Task: estimate the r²SCAN+rVV10//rev-vdW-DF2 result for AlH$_2$(N(CH$_3$)$_2$)* on Al-terminated Al$_3$Ti(110) (remark: the same calculation in rev-vdW-DF2 missed its lab check; some starts fell apart, so it may be short-lived).
Answer: surface binding energy of the adsorbate, E$_b$ (negative if bound) -2.51 eV and formation energy referenced to solid Al and gas-phase CH$_4$, NH$_3$ and H$_2$ 0.24 eV

Q: What does rev-vdW-DF2 give for H$_2$ adsorbed at the bare (110) facet of RuAl (associative (non-dissociative) adsorption at 1.00 nm⁻²) (remark: the same calculation in r2SCAN+rVV10 missed its lab check; partly dissociated, with a bond stretched by over 18%)?
A: The adsorption energy, negative when adsorption is favourable is -0.78 eV.

Task: estimate the vdW-DF2 result for SiH2(NEt2)2 adsorbed on TiN(111), with a full layer of O in the places of the next N (associative (non-dissociative) adsorption at 0.68 nm⁻²) (remark: not checked against measurements; an idealized termination; at best metastable, as a reacted form is lower in r2SCAN+rVV10; a bond of the surface opens).
Answer: adsorption energy, negative when adsorption is favourable -1.72 eV

Q: What does ωB97M-V//r²SCAN+rVV10 give for 3-hexyne adsorbed on amorphous SiO2 with 2.1 OSiMe3 and 2.1 OH per nm² (associative (non-dissociative) adsorption at 0.69 nm⁻²) (remark: not checked against measurements; distant slab atoms move, so it may depend on the cell's size; one small patch, and a learned potential made the glass; the surface is metastable, as it has a lower form; at best metastable, as a reacted form is lower in r2SCAN+rVV10)?
A: The adsorption energy, negative when adsorption is favourable is -0.79 eV.

Q: What does ωB97M-V//r²SCAN+rVV10 give for SiMe3(OEt) adsorbed on Si(100)-(2×1), with one OH and one H on each dimer, and every OH on the same side of the row (associative (non-dissociative) adsorption at 0.85 nm⁻²) (remark: not checked against measurements)?
A: The adsorption energy, negative when adsorption is favourable is -0.75 eV.

Q: What does HSE06-D3//r²SCAN+rVV10 give for MeSO3H adsorbed on hydroxylated monoclinic HfO2(-111), with 2.3 terminal OH and 2.3 bridging OH per nm² (coverage 0.76 per nm², intact) (remark: not checked against measurements; at best metastable, as a reacted form is lower in r2SCAN+rVV10)?
A: The adsorption energy, negative when adsorption is favourable is -1.50 eV.

Q: What does ωB97M-V//r²SCAN+rVV10 give for H$_2$O$_2$ adsorption on hydroxylated hexagonal La$_2$O$_3$(0001), OH coverage 10.0 nm⁻² (associative (non-dissociative) adsorption at 0.83 nm⁻²) (remark: not checked against measurements; one of several forms of this termination; the surface is metastable, as it has a lower form)?
A: The adsorption energy, negative when adsorption is favourable is -1.11 eV.

Task: estimate the r²SCAN+rVV10 result for octafluorocyclobutane adsorbed on bare NiSi(010), in the setting Pnma, whose b is the shortest axis (coverage 0.89 per nm², intact) (remark: not checked against measurements; the thin slab distorts; the surface is metastable, as it has a lower form; at best metastable, as a reacted form is lower in r2SCAN+rVV10).
Answer: adsorption energy, negative when adsorption is favourable -0.38 eV